DFT results

According to DFT-PBEsol, SrP6 (space group Pm-3m, cubic) has a lowest optical phonon at the zone centre (negative if imaginary) of -166.2 cm⁻¹. According to MACE-MPA-0 (machine-learned potential), CuAuPd6 (space group P4/mmm, tetragonal) has a lowest optical phonon at the zone centre (negative if imaginary) of 89.06 cm⁻¹.